Computed values

| Compound | Space group | Theory | Result |
|---|---|---|---|
| V₂Ca₃O₇ | Cm, no. 8 | HSE06 | calculated direct band gap 2.08 eV |
| LaRbI₄ | C2/c, no. 15 | r2SCAN+rVV10 | calculated direct band gap 3.33 eV; calculated band-gap energy (incl. SOC) 3.10 eV |
| MgKRb₂F₆ | I4/m, no. 87 | HSE06 | calculated direct band gap 0.38 eV |
| BrF₂ | P1, no. 1 | r2SCAN+rVV10 | calculated direct band gap 3.06 eV |
| LaSr₂SbO₆ | P2₁/c, no. 14 | HSE06 | calculated direct band gap 5.72 eV; calculated band-gap energy (incl. SOC) 5.51 eV; calculated lowest direct energy gap with spin–orbit effects 5.73 eV |
| ScBaIO₆ | P312, no. 149 | r2SCAN | calculated direct band gap 3.18 eV; calculated band-gap energy (incl. SOC) 3.18 eV |
| Cs2LiScSb2 | Ibam | HSE06 | calculated direct band gap 1.61 eV; calculated band-gap energy (incl. SOC) 1.52 eV; calculated lowest direct energy gap with spin–orbit effects 1.59 eV |
| Nb4Co5Bi5 | I-4 | HSE06 | calculated direct band gap 1.61 eV; calculated band-gap energy (incl. SOC) 1.27 eV; calculated lowest direct energy gap with spin–orbit effects 1.59 eV |
| C₁₂H₁₄O₂S | P2₁, no. 4 | r2SCAN+rVV10 | calculated direct band gap 2.67 eV |
| K2CeTa5O15 | P4/mbm | HSE06 | calculated direct band gap 2.81 eV |
| KAg2ZnF5 | Immm | HSE06 | calculated direct band gap 3.52 eV; calculated band-gap energy (incl. SOC) 3.35 eV |
| LiInCr4O8 | F-43m | r2SCAN+U | calculated direct band gap 2.68 eV |
| skutterudite Sn₃Co₂Se₃ | - | HSE06 | calculated direct band gap 1.13 eV; calculated band-gap energy (incl. SOC) 0.93 eV; calculated lowest direct energy gap with spin–orbit effects 1.13 eV |
| UNa₅Te₅ | C2/m, no. 12 | HSE06 | calculated direct band gap 1.08 eV |
| Ra₂H₂S | P3̄m1, no. 164 | r2SCAN+rVV10 | calculated direct band gap 2.58 eV; calculated band-gap energy (incl. SOC) 2.51 eV |
| Sr₃Ga₃Ge₂TaO₁₄ | P321, no. 150 | GW (G0W0 from r2SCAN) | calculated direct band gap 6.21 eV; quasi-particle pole strength at the valence band top 0.77; quasiparticle residue at the bottom of the conduction band 0.84; calculated band-gap energy (incl. SOC) 6.16 eV; calculated lowest direct energy gap with spin–orbit effects 6.21 eV |